First-principles data

Crystal & Space group & Case & Method & Remark & Result \\
\hline
niobium trialuminide & I4/mmm, No. 139 & disorder due to antisite defects, Al3Ti-type structure, Bragg-Williams order parameter 0.89, 1 for perfect order and 0 for a random alloy, static atoms, direction-averaged & LDA + Kubo-Greenwood on PBEsol geometries & not checked against measurements; the true value may be far higher, owing to localization; may be somewhat high, as the method gives the perfect crystal a resistivity too; the host has few or slow carriers, so it may be off severalfold & ρ$_0$ 349 μΩ·cm \\
Al3Ti & I4/mmm & randomly placed Ti atoms on Al sites, D022 structure, 6.2 per 100 lattice sites, or 8% of the Al sites, atoms at rest, averaged over directions & r2SCAN + Kubo-Greenwood on PBEsol geometries & not checked against measurements & ρ$_0$ 132 μΩ·cm; specific residual resistivity of the defects ρ$_0$/c 21 μΩ cm per % of sites \\
tungsten disilicide & I4/mmm, No. 139 & random distribution of B on the Si sublattice, 5% of Si sites, equivalent to 3.2 per 100 total lattice sites, no thermal vibrations, isotropic average & r2SCAN + Kubo-Greenwood on PBEsol geometries & not checked against measurements; the extrapolation to zero broadening is over 20% unsure; the host has few or slow carriers, so it may be off severalfold & ρ$_0$ 9.3 μΩ·cm; specific residual resistivity of the defects ρ$_0$/c 2.9 μΩ cm per % of sites \\
tantalum nitride & P-6m2, No. 187 & randomly located tantalum vacancy defects (V_Ta), 12% of Ta sites, equivalent to 5.9 per 100 total lattice sites, no thermal vibrations, isotropic average & PBEsol + Kubo-Greenwood & not checked against measurements; unreliable and perhaps mostly an artifact, as the method gives even the perfect crystal a sizable resistivity; the host has few or slow carriers, so it may be off severalfold & ρ$_0$ 530 μΩ·cm; specific residual resistivity of the defects ρ$_0$/c 90 μΩ cm per % of sites \\
VSi2 & P6222 & antisite disorder, long-range order parameter 0.90, where 1 is ordered and 0 random, atoms at rest, averaged over directions & PBEsol + Kubo-Greenwood & not checked against measurements; the host has few or slow carriers, so it may be off severalfold & ρ$_0$ 148 μΩ·cm \\
scandium monosilicide & Cmcm, No. 63 & random distribution of Si on the Sc sublattice, 12% of Sc sites, equivalent to 6.2 per 100 total lattice sites, no thermal vibrations, isotropic average & PBEsol + Kubo-Greenwood & not checked against measurements; many defects may have changed form on relaxing & ρ$_0$ 99.2 μΩ·cm; specific residual resistivity of the defects ρ$_0$/c 16 μΩ cm per % of sites \\
amorphous Ru65C35 & - & melt-quenched, atoms at rest & r2SCAN + Kubo-Greenwood on PBEsol geometries & this method missed its lab check on glasses; some light atoms bonded to each other; not fully relaxed; a learned potential made the glass & ρ$_{res}$ 134 μΩ·cm \\
iridium monosilicide & Pnma, No. 62 & random distribution of Si on the Ir sublattice, 6% of Ir sites, equivalent to 3.0 per 100 total lattice sites, no thermal vibrations, isotropic average & LDA + Kubo-Greenwood on PBEsol geometries & not checked against measurements; part may come from the host's own distortion; a cell changed shape, which a film might not allow & ρ$_0$ 135 μΩ·cm; specific residual resistivity of the defects ρ$_0$/c 45 μΩ cm per % of sites \\